DFT (PBE) predicts that the (11$\bar{2}$0) face of rhombohedral TiTaSi$_{2}$ (R$\bar{3}$m) (5.4 Å film) has a surface energy of 1.88 J/m2.